Crystal	System	Method	Remark	Q$_{Bader}$ (mean, before modification) of surface Pd that ends up bonded to 1 added F [e]	Q$_{Bader}$ (mean, after modification) of surface Pd bonded to 1 added F [e]	Initial mean bond distance to back-bonded Pd neighbors, intact bonds, for surface Pd that takes up 1 added F [Å]	Mean interatomic distance along intact Pd–Pd back bonds in the modified surface, for surface Pd binding 1 added F [Å]
Pd(111) surface carrying 1.3 adsorbed fluorine atoms per nm², with no termination before adsorption	0.79 nm^2 surface supercell	r²SCAN+rVV10	its electronic state is in doubt; r2SCAN+rVV10's magnetism here may be an artefact	-0.04	0.15	2.754	2.769